Calculated properties

According to MACE-MPA-0 (machine-learned potential), beta-HgS (F-43m, cubic) has a heat of formation of -0.14 eV/atom. In experiments on HgS (F-43m), the formation enthalpy is -53.6 kJ/mol, or -0.278 eV/atom (metacinnabar, 298 K).